Simulation summary

* NiWO4(010)/ZnWO4(010) heterojunction: r²SCAN+rVV10 with HSE06 band edges valence offset (film less substrate) 0.818 eV, conduction offset (film less substrate) 0.357 eV
* rhombohedral Ga2O3(01-12)/Si3Ge(112) [diamond structure (110)] heterojunction: r²SCAN+rVV10 with HSE06 band edges valence offset (film less substrate) -3.78 eV, conduction offset (film less substrate) 0.0270 eV
* P-3m1 MgBr2(0001) on P-4m2 CdZnTe2(100) [zincblende (110)]: r²SCAN+rVV10 with HSE06 band edges valence offset (film less substrate) -2.59 eV, conduction offset (film less substrate) 1.34 eV
* t-HfO2(001)/SrN2O6(100) heterojunction: r²SCAN+rVV10 with HSE06 band edges valence offset (film less substrate) 0.240 eV, conduction offset (film less substrate) 0.763 eV
* trigonal La2O3(01-11)/hexagonal CdS(10-10) heterojunction: r²SCAN+rVV10 with HSE06 band edges valence offset (film less substrate) -0.622 eV, conduction offset (film less substrate) 2.46 eV
* cubic CdS(100)/CaS(100) heterojunction, coincidence cell 2: r²SCAN+rVV10 with HSE06 band edges valence offset (film less substrate) 0.175 eV, conduction offset (film less substrate) -1.11 eV
* AlP(100)/CaO(100) heterojunction: r²SCAN+rVV10 with HSE06 band edges valence offset (film less substrate) 2.16 eV, conduction offset (film less substrate) -0.883 eV
* LaOF(100)/AgAlO2(10-10) heterojunction: r²SCAN+rVV10 with HSE06 band edges valence offset (film less substrate) 0.375 eV, conduction offset (film less substrate) 3.89 eV